We ran DFT (PBE) on Fe2Co2N (P4/mmm) (at 10 GPa) and found that its relative change in volume ΔV/V0 is -4.337 %. When tetragonal KSbF6 (P42/mcm) (at 5 GPa) is calculated with DFT (PBEsol), the relative change in volume ΔV/V0 is -14.06 %. When ilmenite-type MnSnO3 (R-3) (at 6 GPa) is calculated with DFT (PBEsol), the relative change in volume ΔV/V0 is -3.565 %. When CdSnO2 (P4/nmm) (at 1.5 GPa) is calculated with rVV10, the relative change in volume ΔV/V0 is -3.889 %. We ran DFT (PBE) on GaBNP (P3m1) (at 10 GPa) and found that its relative change in volume ΔV/V0 is -5.569 %. We ran DFT (LDA) on Sn2AsI (R-3m) (at 3 GPa) and found that its relative change in volume ΔV/V0 is -5.518 %. We ran DFT (PBEsol) on SnRuAs2 (R3m) (at 1 GPa) and found that its relative change in volume ΔV/V0 is -1.290 %. We ran DFT (PBE) on Li2ZrMoO6 (R3) (at 2.5 GPa) and found that its relative change in volume ΔV/V0 is -2.373 %. We ran DFT (PBEsol) on BiAsO4 (I-4) (at 0.5 GPa) and found that its relative change in volume ΔV/V0 is -5.702 %. When AgBiNCl (R3m) (at 0.5 GPa) is calculated with rev-vdW-DF2, the relative change in volume ΔV/V0 is -0.736 %. We ran DFT (PBEsol) on Pt2Ge (P63/mmc) (at 1.5 GPa) and found that its relative change in volume ΔV/V0 is -0.792 %. We ran DFT (r2SCAN) on HfSi3C4 (P3m1) (at 20 GPa) and found that its relative change in volume ΔV/V0 is -8.204 %.